First-principles data

| compound | symmetry | case | theory | remark | electron effective mass m* [m₀] |
|---|---|---|---|---|---|
| In<sub>3</sub>Ga<sub>3</sub>Se<sub>4</sub>Te<sub>2</sub> | Cm | sheet, number of layers: 2 | PBE+D3(BJ) | - | 0.15 |
| Cs<sub>4</sub>HfZrBr<sub>12</sub> | R-3m | - | PBE | doubtful | 1.77 |
| K<sub>4</sub>CdAsP | R3m | - | r2SCAN | - | 0.27 |
| NaLi2Bi3S6 | C2/m | - | PBE | - | 0.26 |
| Sc<sub>2</sub>In<sub>3</sub>AlN<sub>6</sub> | C2/m | - | r2SCAN | - | 0.23 |
| BiSbTe<sub>3</sub> | P2/m | - | PBE+D3 | - | 0.10 |
| ScInO3 | Pna21 | - | PBE | - | 0.37 |
| In<sub>4</sub>AlGaAs<sub>6</sub> | Cm | - | RPBE | - | 0.03 |
| Rb<sub>2</sub>Bi<sub>2</sub>Al<sub>2</sub>O<sub>7</sub> | P-3m1 | - | LDA | - | 0.74 |
| Ga<sub>2</sub>TeSe | P6<sub>3</sub>mc | sheet, number of layers: 1 | PBE+D3 | - | 0.16 |
| Li<sub>4</sub>SiCPN<sub>3</sub> | Amm2 | - | r2SCAN | - | 0.60 |
| InAlO3 | R3c | - | PBE+D3 | - | 0.28 |
| HfSi2N4 | Pm | - | GFN1-xTB (tight binding) | doubtful | 7.07 |
| boron nitride (BN) | P-6m2 | sheet, number of layers: 2 | rev-vdW-DF2 | doubtful | 0.95 |
| Sr<sub>2</sub>HfTiO<sub>6</sub> | I4/m | - | PBE | doubtful | 0.84 |
| In<sub>3</sub>AlTe<sub>4</sub> | Cmcm | - | LDA | doubtful: the gap is so narrow that the bands may be inverted | 0.54 |